DFT results

r2SCAN+rVV10 gives Ca2Au2Bi (space group Cmmm) a mass density of 9.14 g cm⁻³, an E_hull (compound itself excluded from the hull) of 0 meV per atom, an E_coh of 3.76 eV/atom and a density of states at the Fermi energy of 0.24 per eV per atom.
r²SCAN gives Zr6Ta6Be (space group Fd-3m) (no spin) a mass density of 10.34 g cm⁻³, an E_coh of 6.53 eV/atom and a density of states at the Fermi energy of 1.274 per eV per atom.
r²SCAN predicts that RhNi3Sc4 (space group Pmmm) has a mass density of 6.00 g cm⁻³, an E_hull (compound itself excluded from the hull) of 8 meV per atom, an E_coh of 5.05 eV/atom and a density of states at the Fermi energy of 0.61 per eV per atom.
r2SCAN+U gives Mn23GeF48 (space group P1) a mass density of 3.99 g cm⁻³ and an E_hull (compound itself excluded from the hull) of 14 meV per atom.
r²SCAN predicts that BaPdF4 (space group I4/mcm) has a mass density of 5.11 g cm⁻³, an E_hull (compound itself excluded from the hull) of -9 meV per atom and an E_coh of 4.43 eV/atom. In experiments on it, the density is 5.17 g/cm³ (KBrF4 type, pycnometry).
r²SCAN predicts that Nb2SnO6 (space group Pnma) has a mass density of 5.42 g cm⁻³, an E_hull (compound itself excluded from the hull) of 63 meV per atom and an E_coh of 6.21 eV/atom.
r²SCAN predicts that NiMoP2 (space group P6_3/mmc) has a mass density of 6.72 g cm⁻³, an E_hull (compound itself excluded from the hull) of -30 meV per atom, an E_coh of 4.89 eV/atom and a density of states at the Fermi energy of 0.26 per eV per atom.
PBEsol predicts that RuYSi2 (space group P2_1/m) has a mass density of 5.90 g cm⁻³, an E_hull (compound itself excluded from the hull) of 29 meV per atom and a density of states at the Fermi energy of 0.42 per eV per atom.
r2SCAN+rVV10 predicts that Sr2Ga2O5 (space group Pbca) has a mass density of 5.27 g cm⁻³, an E_hull (compound itself excluded from the hull) of -10 meV per atom and an E_coh of 5.34 eV/atom.
r²SCAN predicts that Sr2IrAl (space group Amm2) has a mass density of 5.59 g cm⁻³, an E_hull (compound itself excluded from the hull) of 146 meV per atom, an E_coh of 3.95 eV/atom and a density of states at the Fermi energy of 0.46 per eV per atom.
r2SCAN+rVV10 gives Tb5PbTe4 (space group I4/m) a mass density of 8.51 g cm⁻³, an E_hull (compound itself excluded from the hull) of 7 meV per atom and a density of states at the Fermi energy of 0.41 per eV per atom.
r²SCAN predicts that Y2CS (space group P6_3/mmc) has a mass density of 4.79 g cm⁻³, an E_hull (compound itself excluded from the hull) of 28 meV per atom and an E_coh of 6.22 eV/atom.
HSE06 gives TiRh3Fe4Zn4O16 (space group C2/c) a mass density of 6.01 g cm⁻³ and an E_hull (compound itself excluded from the hull) of 15 meV per atom.
r2SCAN+rVV10 gives PdCuRbSe5 (space group P2_1/m) a mass density of 5.39 g cm⁻³, an E_hull (compound itself excluded from the hull) of -15 meV per atom and an E_coh of 3.36 eV/atom.
r²SCAN predicts that ZnAuNb3 (space group P2_13) has a mass density of 10.63 g cm⁻³, an E_hull (compound itself excluded from the hull) of 50 meV per atom, an E_coh of 4.97 eV/atom and a density of states at the Fermi energy of 0.73 per eV per atom.
r²SCAN predicts that Sc4As3Te (space group Cmmm) has a mass density of 5.10 g cm⁻³, an E_hull (compound itself excluded from the hull) of 36 meV per atom, an E_coh of 4.92 eV/atom and a density of states at the Fermi energy of 0.27 per eV per atom.